Crystal	Symmetry	Case	Functional	Calculated band gap Eg [eV]
(1 1 1) vacancy-ordered double perovskite Cs2MoCl6 surface	Fm-3m	12.2 Å thick layer	r2SCAN	0.4